Simulation summary

## reaction Al(CH3CH(CH2)CH3)(acac)* → Al(acac)* + CH3CH(CH2)CH3* on Al/Cu-terminated η2-CuAl(001) (axes b < c < a), acac: acetylacetonate
harmonic transition-state theory on optB88-vdW//rev-vdW-DF2 results
remark: the same calculation in rev-vdW-DF2 missed its lab check on barriers; the barrier may be too low, as DFT didn't follow the whole path; a much lower path may exist
log₁₀ of the forward rate constant kf (s⁻¹) at 200 °C: -5.6
log₁₀ of the forward rate constant kf (s⁻¹) at 300 °C: -2.1
log₁₀ of the forward rate constant kf (s⁻¹) at 400 °C: 0.3
lg(k_rev/s⁻¹) at 300 °C, site-normalised, unit coverages: 1.8

## gaseous VO(NH2)3, name: triamidooxovanadium
binary-encounter-Bethe (BEB) theory on G0W0 levels//ωB97X-D3(BJ) results
remark: not checked against measurements
electron collisional ionisation rate coefficient in a Maxwellian plasma with kT_e = 2 eV: 4.1e-16 m³/s
electron collisional ionisation rate coefficient in a Maxwellian plasma with kT_e = 3 eV: 3.1e-15 m³/s
electron collisional ionisation rate coefficient in a Maxwellian plasma with kT_e = 5 eV: 1.9e-14 m³/s
electron collisional ionisation rate coefficient in a Maxwellian plasma with kT_e = 10 eV: 9.7e-14 m³/s